## Ga6Te3SeS2 (Cm), Sn substituting for Ga (site 4 of 6), 1 in 18
PET-OMat-S+D3(BJ) (machine-learned potential) results
substitution energy: 0.7 eV

## InGaSe2 (P3m1)
r2SCAN+D3(BJ) results
volume: 27 Å³/atom

## Li2SrSe2 (P-3m1), neutral Sr interstitial, 30-atom cell
hybrid DFT (HSE06) results
calculated widest gap near the Fermi level: 3.497 eV
calculated gap between filled and empty levels: 0.000 eV

## Y6In2N (Fm-3m)
DFT (PBEsol) results
bulk modulus: 66 GPa